Simulation summary

formula; symmetry; case; theory; remark; result
gas-phase ion-pair formation e⁻ + tBuCl → CH3CCl(CH2)CH3⁺ (rearranged) + H⁻ + e⁻; -; parent molecule: tert-butyl chloride; r²SCAN-D4//ωB97X-D3(BJ); not checked against measurements; thermochemical threshold at 0 K 10.40 eV
amorphous In-Ga-Zn-O (In:Ga:Zn = 1:1:2); -; hydroxyl's H at interstitial H (charge +1); DFT (r2SCAN); "such values missed their lab check, which had only other elements; a learned potential made the glass; some sites include a lasting rearrangement of the glass"; mean magnitude of the ²H quadrupolar coupling constant C_Q over the 6 sites whose O is bonded to 1 In and 2 Zn 0.247 MHz
clean Si(111)-2×2 with adatoms; -; gain peak (mostly the symmetric C-H stretch of CH3 bonded to Si) in the infrared difference spectrum (after less before, reacting groups only, field normal to the surface, 20 cm-1 line width) of the step SiH3CH3(g) → SiH2CH3* + H* (at an adatom and the nearest rest atom (bare Si and bare Si)), cell area 1.5 nm²; r²SCAN+rVV10; the product may have lower forms; vibrational frequency in the harmonic approximation 3018 1/cm
O–La pair (neutral atoms, isolated); -; zero of energy at infinitely separated atoms, lowest electronic state obtained; scalar-relativistic MP2; not checked against measurements; "two-body interaction energy at 0.2 Å separation 8129.1 eV; two-body interaction energy at 0.25 Å separation 4993.6 eV; two-body interaction energy at 0.4 Å separation 1633.0 eV; two-body interaction energy at 0.45 Å separation 1178.0 eV; two-body interaction energy at 0.5 Å separation 864.1 eV; two-body interaction energy at 0.6 Å separation 493.5 eV"
Ir(211) with adsorbed CHCCCHCHC; -; -; rev-vdW-DF2; -; "total net Bader charge summed over the adsorbate atoms -0.75 e; adsorption-induced work function change at a coverage of one adsorbate per 1.09 nm² -0.71 eV; highest-frequency harmonic mode of the adsorbate 3095 1/cm"
amorphous SiO2 surface bearing 4.1 OH groups per nm²; -; "reaction O-H* + RuO4 → O-RuO3(OH)* at a full inhibitor layer of trimethoxy(phenyl)silane (bound by SiPh(OMe)3 + H* → SiC8H11O2* + CH4O; 2.1 per nm²), 1.45 nm² supercell, gas pressure 10 Pa"; transition-state theory on optB88-vdW//r²SCAN+rVV10; "not checked against measurements; one patch of a glass that a learned potential made; the product can fall back, so it assumes a further step that takes 1 s; the slab has a lower form; with estimated vibrations"; "lg(r_net / s⁻¹) per site, competing pathways excluded, T = 150 °C -20.8; lg(r_net / s⁻¹) per site, competing pathways excluded, T = 250 °C -19.2; lg(r_net / s⁻¹) per site, competing pathways excluded, T = 350 °C -18.0"
pristine Rh(111); -; Ti atom (bonded to 4 Cl, and to Rh of the surface) of intact adsorbed TiCl4, surface concentration Γ = 1.01 nm⁻²; r²SCAN ΔSCF on r²SCAN+rVV10 geometries; "its lab check passed, but had no case like this; its calibration, in a metal, may not carry over; less sure for a transition metal in a compound"; Ti 2p3/2 core-level binding energy relative to EF (calibrated against one experimental peak) 454.91 eV
ordered Hf0.5Zr0.5O2; No. 7; F substituting for O next to H at an interstitial site, polar orthorhombic phase, Hf and Zr in alternate (001) planes, charge -1, spin 1/2, on the O site with 1 Hf and 2 Zr at a mean 2.11 Å, about C1 symmetry, nucleus: O with 2 Hf at 2.11 to 2.22 Å and 2 Zr at 2.15 to 2.27 Å, 2.15 Å from the atom with the most spin; PBEsol on HSE06 geometries; this charge is never the stable one; "isotropic hyperfine parameter a for ¹⁷O -0.27 MHz; axial component of the ¹⁷O hyperfine tensor, (A∥ − A_iso)/2 -2.94 MHz; ¹⁷O nuclear quadrupole coupling e²Qq/h -1.30 MHz; net spin within the atom's Voronoi cell 0.041 electrons"
amorphous Si2N2O; -; reaction Si-N + H2O → Si-OH + H-N of one molecule with one Si-N bond, at one 1.88 Å bond picked for a low transition state, with the attacked Si bonded to 4 N, and the leaving N to 3 Si at angles of 89° and 156° to the bond; r²SCAN on r²SCAN+rVV10 geometries; "not checked against measurements; a learned potential made the glass"; initial-state energy (molecule next to the bond) referenced to the free gas and the bare glass 0.15 eV
Ru(10-11) with adsorbed CH2NCCH; -; -; optB88-vdW//rev-vdW-DF2; the same calculation in rev-vdW-DF2 missed its lab check; "ΔE_ads (negative for stable adsorption) -4.37 eV; ΔE_form with CH4, NH3 and H2 gases as the energy reference 2.75 eV"
extra Mo atom in porous OSG (SiCOH) with CH3:Si = 2:3; -; charge state q = +2, electron chemical potential at midgap, average over the cells' most stable sites; DFT (r2SCAN); "not checked against measurements; the glass is a bond-switching model"; "dissolution energy relative to bulk Mo 6.07 eV; solution energy referenced to the isolated Mo atom 0.46 eV"
3C-SiC; -; C monovacancy next to a Si monovacancy, 3C polytype, charge 0, spin 1, about C3v symmetry, nucleus: Si with 4 C at 1.88 to 1.89 Å, 4.67 Å from the atom with the most spin, mean of 6 alike; hybrid DFT (HSE06); the isotropic part lacks core polarization; "²⁹Si isotropic hyperfine coupling constant -1.77 MHz; ²⁹Si anisotropic hyperfine parameter b (with A∥ = a + 2b) -0.45 MHz"
additional F atom in a-Ta4N5; -; ensemble average over cells, strongest binding site half occupied when equilibrated with ideal F2 gas; RPBE on rescaled r²SCAN geometries; "not checked against measurements; a most stable site has a host atom moved to another place, and a lower one may have been missed; a learned potential made the glass"; "gas pressure at 25 °C as log₁₀(p/bar) -114.0; gas pressure at 100 °C as log₁₀(p/bar) -89.4; gas pressure at 400 °C as log₁₀(p/bar) -45.8"
clean InP(110); -; "reaction AsH3(g) → AsH2* + H* (dissociative adsorption; AsH2 goes to the In atom and H to the P atom) at two bonded surface atoms (bare In and bare P), 1.47 nm² cell"; r²SCAN+rVV10; -; "TS bond length of the new As-In bond 2.69 Å; TS bond length of the new H-P bond 1.72 Å; TS bond length of the scissile As-H bond 1.83 Å; lower bound on the imaginary barrier frequency ω‡ 845 1/cm"
the reaction Ti(CH3CH(CH2)CH3)CpCl2* + H* → TiCpCl2* + CH3CH(CH3)CH3* on Al-terminated Al3Ti(110); -; -; harmonic transition-state theory on RPBE//rev-vdW-DF2; -; "log10(kf/s⁻¹) at 200 °C, per site at unit coverages 8.2; log10(kf/s⁻¹) at 300 °C, per site at unit coverages 9.1; log10(kf/s⁻¹) at 400 °C, per site at unit coverages 9.7; log10 of the site-normalized backward rate constant in s⁻¹ at unit coverages, 300 °C -9.6"
amorphous InGaZnO4; -; "13 non-hydroxyl O atoms (those within 4 Å of the defect) at interstitial H (charge +1; as a hydroxyl; nearest metals Zn at 2.4 Å, In at 2.7 Å, In at 2.9 Å, Zn at 2.9 Å and In at 2.9 Å)"; DFT (r2SCAN); "not checked against measurements; a learned potential made the glass; includes a lasting rearrangement of the glass; without the cell's charged background, about 0.2 eV higher per unit of positive charge"; mean initial-state chemical shift in O 1s binding energy with respect to the same sites in the defect-free host -0.05 eV